Calculated properties

- YHOSe (P2₁/m): DFT-HSE06 minimum nearest-neighbour distance 0.969 Å
- Hf₃Zr₃CN₅ (Pmm2): AM05 density of states within about 0.4 eV of the Fermi energy 0.274 states/eV per atom
- PdF₄ (Fdd2), O incorporated on the F sublattice (O_F) (1-fold site), 3.12% O: DFT-r2SCAN length of lattice vector a 9.198 Å, cell parameter along the b axis 9.391 Å, cell parameter along the c axis 5.816 Å, average distance from the dopant site to its nearest neighbor 1.834 Å, ΔV_atom/V_atom 0.436 %
- LiH₂N (C2/c), 2D sheet, 1 layer: MVS calculated lowest direct bandgap 3.907 eV